{"formula": "LaNi4Ga2Al", "sg": "No. 166", "xc": "SevenNet-0 (machine-learned potential)", "elastic constant C44 [GPa]": 23.32, "Poisson's ratio (Hill average)": 0.404, "longitudinal speed of sound in a polycrystal [km/s]": 4.324, "transverse speed of sound in a polycrystal [km/s]": 1.736, "elastic Debye temperature [K]": 235.8}
{"formula": "Y2SSe2", "sg": "No. 160", "xc": "SevenNet-l3i5+D3(BJ) (machine-learned potential)", "elastic constant C44 [GPa]": 9.13, "Poisson's ratio (Hill average)": 0.319}
{"formula": "ScAl2CNO", "sg": "No. 166", "xc": "MACE-MPA-0 (machine-learned potential)", "elastic constant C44 [GPa]": 113.7, "Poisson's ratio (Hill average)": 0.236, "longitudinal speed of sound in a polycrystal [km/s]": 9.942, "transverse speed of sound in a polycrystal [km/s]": 5.845, "elastic Debye temperature [K]": 860.3}
{"formula": "LaZnPS", "sg": "No. 166", "xc": "GGA-PBEsol", "elastic constant C44 [GPa]": 33.60, "Poisson's ratio (Hill average)": 0.323, "longitudinal speed of sound in a polycrystal [km/s]": 4.534, "transverse speed of sound in a polycrystal [km/s]": 2.316, "elastic Debye temperature [K]": 274.5}